| compound | symmetry | case | functional | result |
|---|---|---|---|---|
| Pt2SnS6 | P-31m | -1% biaxial strain in the (0001) plane | GW (G0W0 from PBE) | theoretical E_gap 1.8 eV |
| ordered Ge0.1875Si0.8125 | Cm | - | PBE0@PBE | theoretical E_gap 1.7 eV |
| ordered Sc0.5In0.5N | R-3m | +3.6% biaxial strain in the (0001) plane | r2SCAN0 | theoretical Eg^dir 4.094 eV |
| CsGeClI2 | Pmmm | - | GGA-PBEsol | CBM effective mass 0.81 m_0 |